DFT results

Sr6Te4SSe (space group C2/m) | DFT-r2SCAN | volume per atom: 35 Å^3/atom
MgZn4Te5 (space group I-4m2), Cd substituting for Zn (site 1 of 2), 1 in 12 | DSH | theoretical largest gap near EF: 2.707 eV | theoretical energy separation between the highest filled and lowest empty states: 2.707 eV
trigonal Zr₅Te₆ (space group P3̄m1), I(Te) (site 1 of 3), 1 of 18 replaced | PET-MAD-S 1.6 (machine-learned potential) | substitutional energy: 0.6 eV
tetragonal Sn₂TiO₄ (space group P4₂/mbc), Ge(Ti), 1 of 4 replaced | DFT-r2SCAN | substitutional energy: 4.9 eV
tetragonal Zr₃GeO₈ (space group I4̄2m), Sr(Zr) (8-fold site), 1 of 6 replaced | DFT (LDA) | total spin moment per cell: 1.998 μ_B | highest spin moment of any atom: 0.241 μ_B
In2Te2S3 (space group C2/m) | TASK | theoretical E_gap: 1.2 eV
tetragonal Ta₂Co (space group I4/mcm), Sn(Co), 1 of 8 replaced | DFT-r2SCAN | average DOS within approximately ±0.4 eV of the Fermi level: 0.879 states/eV per atom
monoclinic NiC₂N₂SeS (space group Cm) | rev-vdW-DF2 | GH: 12.92 GPa | E_VRH: 33.37 GPa | highest spin moment of any atom: 1.250 μ_B | energy relative to the composition-weighted average of NiC₂N₂S₂ and NiC₂N₂Se₂ in their C2/m forms: 1.837 meV/atom | Poisson's ratio νH in the Hill approximation: 0.292
rhombohedral Sr₃CoRuO₆ (space group R3̄c) | vdW-DF-C09 | highest spin moment of any atom: 2.575 μ_B
monoclinic Ag₄Cu₅ (space group Cm) | DFT (LDA) | average DOS within approximately ±0.4 eV of the Fermi level: 0.289 states/eV per atom
orthorhombic Mo₂RhNi (space group Pmmm), (110) slab, 4.4 Å thick film | HISS | E_vac − EF: 4.8 eV
monoclinic ZrTi₂PdSi₄ (space group Pm) | LAK | average DOS within approximately ±0.4 eV of the Fermi level: 0.438 states/eV per atom
orthorhombic In₂AlSb₃ (space group Imm2), (010) slab, 6.8 Å thick film | DFT-HSE06 | γ_surf: 0.5 J m-2
BaCu2InSe4 (space group I-42m) | DFT-PBEsol | theoretical E_gap: 0.0 eV
infinite-layer SrCuO2 (space group P4/mmm), Ba substituting for Sr, 1 in 8 | TM (remark: doubtful: it includes the strain energy of another functional's geometry) | substitutional energy: 0.6 eV
orthorhombic Fr₂TeS₂ (space group Cmc2₁), (110) slab, 6.4 Å thick film | DFT-PBEsol | ionisation energy: 3.5 eV
4H-germanium carbide, neutral Ge(C) (site 1 of 2), 32 atoms per supercell | DFT-HSE06 | theoretical largest gap near EF: 1.719 eV | theoretical energy separation between the highest filled and lowest empty states: 1.719 eV
orthorhombic Rb₂AuBi (space group Cmcm), Sr(Rb), 1 of 16 replaced | DFT-HSE06 | theoretical largest gap near EF: 0.941 eV | theoretical energy separation between the highest filled and lowest empty states: 0.000 eV
rhombohedral La₃BiO (space group R3̄m), F(O), 1 of 7 replaced | SevenNet-l3i5 (machine-learned potential) | substitutional energy: 0.6 eV
triclinic Nb₄Ru (space group P1̄), neutral V(Nb) (next to 12 Nb and 2 Ru), 35-atom supercell, Ru-rich conditions | r2SCAN+SOC (remark: doubtful: it includes the strain energy of another functional's geometry) | defect formation energy: 3.1 eV
orthorhombic Cu₂GeS₂Se (space group Imm2), (010) slab, 16.8 Å thick film | DFT-PBEsol | average DOS within approximately ±0.2 eV of the Fermi level: 0.051 states/eV per atom
tetragonal Pt₂Cu (space group I4/mmm) | DFT-HSE06 (remark: doubtful: it includes the strain energy of another functional's geometry) | E_form: -0.1 eV/atom
tetragonal MoCo₃ (space group I4/mmm), Fe(Co) (site 1 of 2), Fe doping level: 16.7% | DFT-PBEsol | average DOS within approximately ±0.4 eV of the Fermi level: 1.104 states/eV per atom | spin polarisation in the vicinity of the Fermi level: -11.41 % | total spin moment per cell: 4.023 μ_B | highest spin moment of any atom: 1.884 μ_B
SrAg2S2 (space group Fddd), K substituting for Sr, 1 in 6 | DFT-HSE06 (remark: doubtful: it includes the strain energy of another functional's geometry) | substitutional energy: 3.6 eV
orthorhombic Y₂Co₃RhB₄C₂ (space group C222) | OFR2 (remark: doubtful: it includes the strain energy of another functional's geometry) | E_form: -0.5 eV/atom
tetragonal Mn₂Pd₁₂BiSb (space group I4/mmm) | PET-OMat-S (machine-learned potential) | volume per atom: 16 Å^3/atom
orthorhombic SrSn₂Se₃ (space group Pmc2₁), (010) slab, 11.0 Å thick film | r2SCAN+SOC (remark: doubtful: it includes the strain energy of another functional's geometry) | γ_surf: 0.3 J m-2
InGa2AlSb4 (space group P-4m2), neutral Ga vacancy, 32-atom cell | r2SCAN50 (remark: doubtful) | total spin moment per cell: 0.250 μ_B | highest spin moment of any atom: 0.060 μ_B
coloradoite (mercuric telluride), Cl(Te), 1 of 16 replaced | PET-MAD-S 1.6 (machine-learned potential) | substitutional energy: -0.6 eV
cubic SrCa₇ (space group Fm3̄m), La(Sr), 1 of 4 replaced | WC (remark: doubtful: it includes the strain energy of another functional's geometry) | substitutional energy: 0.3 eV
tetragonal RhCo₂Ni (space group I4/mmm), (100) slab, 7.1 Å thick film | DFT (LDA) (remark: doubtful: it includes the strain energy of another functional's geometry) | γ_surf: 3.2 J m-2
hexagonal LaPt₆Ge₃Si (space group P6̄m2), neutral V(Ge), 33 atoms per supercell | DFT-r2SCAN | average DOS within approximately ±0.4 eV of the Fermi level: 0.390 states/eV per atom